Formula & Space group & System & Method & Result \\
\hline
ordered Ga$_{0.2}$Al$_{0.8}$P$_{0.4}$Sb$_{0.5}$As$_{0.1}$ & C2, No. 5 & under biaxial strain of +2% in the (001) plane, other dimensions fixed & hybrid DFT (HSE06) & avg. NN distance r$_{NN}$ 2.513 angstrom; smallest first-neighbour distance of gallium 2.473 angstrom; first-shell Ga bond distance (max.) 2.642 angstrom \\
CaGe2O5 & P-1 & -2.25% biaxial strain in the (001) plane, other dimensions held & hybrid DFT (HSE06) & avg. NN distance r$_{NN}$ 1.819 angstrom; smallest first-neighbour distance of oxygen 1.729 angstrom; first-shell O bond distance (max.) 1.934 angstrom \\
Pb2ZrTiN4 & P4mm & on the lattice of Ba2ZrTiN4 & DFT (r2SCAN) & avg. NN distance r$_{NN}$ 2.157 angstrom; mean first-shell distance at the Pb site 3.169 angstrom \\
anti-CdCl2-type cesium oxide & - & under biaxial strain of +3% in the (0001) plane, other dimensions fixed & DFT-PBEsol & avg. NN distance r$_{NN}$ 2.857 angstrom; smallest first-neighbour distance of oxygen 2.857 angstrom; first-shell O bond distance (max.) 2.857 angstrom \\
Nb$_5$Se$_4$ & I4/m, No. 87 & +1.5% [001]/[100] shear strain & DFT (r2SCAN) & avg. NN distance r$_{NN}$ 2.639 angstrom; smallest first-neighbour distance of niobium 2.613 angstrom; first-shell Nb bond distance (max.) 2.894 angstrom \\
antifluorite magnesium germanide & Fm$\bar{3}$m, No. 225 & +2% strain along [001], no Poisson relaxation & hybrid DFT (HSE06) & avg. NN distance r$_{NN}$ 2.779 angstrom; smallest first-neighbour distance of magnesium 2.779 angstrom; first-shell Mg bond distance (max.) 2.779 angstrom \\
Zn$_2$Al$_2$N$_2$SO & Pm, No. 6 & in the Zn$_2$Ga$_2$N$_2$SO lattice & DFT-PBEsol & avg. NN distance r$_{NN}$ 1.945 angstrom; mean distance d$_{avg}$ of the 3 nearest atoms from the Al site 1.881 angstrom \\
ordered Hf$_{0.25}$Zr$_{0.75}$N & C2/m, No. 12 & +1.5% strain along [100], no Poisson relaxation & DFT (r2SCAN) & avg. NN distance r$_{NN}$ 2.266 angstrom; smallest first-neighbour distance of nitrogen 2.240 angstrom; first-shell N bond distance (max.) 2.341 angstrom \\
chromium(II) oxide & P4$_2$/mmc, No. 131 & under biaxial strain of -2.4% in the (001) plane, other dimensions fixed & DFT-PBEsol & avg. NN distance r$_{NN}$ 1.935 angstrom; smallest first-neighbour distance of oxygen 1.935 angstrom; first-shell O bond distance (max.) 1.935 angstrom \\
LaIrPdSb2 & P4/nmm & on the lattice of LaCoPdSb2 & DFT (r2SCAN) & avg. NN distance r$_{NN}$ 2.730 angstrom; mean distance d$_{avg}$ of the 5 nearest atoms from the Ir site 2.563 angstrom \\
ordered In$_{0.625}$Ga$_{0.375}$P$_{0.5}$As$_{0.5}$ & Cm, No. 8 & under biaxial strain of +1.5% in the (010) plane, other dimensions fixed & hybrid DFT (HSE06) & avg. NN distance r$_{NN}$ 2.498 angstrom; smallest first-neighbour distance of gallium 2.414 angstrom; first-shell Ga bond distance (max.) 2.534 angstrom \\
Mg2IrZnO6 & R3 & +3% shear deformation between [11-20] and [0001] & DFT (r2SCAN) & avg. NN distance r$_{NN}$ 1.961 angstrom; smallest first-neighbour distance of iridium 1.926 angstrom; first-shell Ir bond distance (max.) 1.973 angstrom \\